Calculated properties

Within PBEsol, a P dopant on a S site (site 1 of 4) in orthorhombic InBi<sub>3</sub>S<sub>6</sub> (Cmc2<sub>1</sub>, No. 36) (sublattice concentration 1/24) is found to have a net spin magnetisation per cell of 1 μ_B and a largest local spin magnetic moment μ<sub>spin</sub> of 0.290 μ_B.